DFT results

Zr4PtCu [No. 97] / WC (remark: doubtful: it includes the strain energy of another functional's geometry) / formation energy -0.47 eV per atom
Al4P3N [No. 221] / PET-OMat-S (machine-learned potential) / formation energy -0.20 eV per atom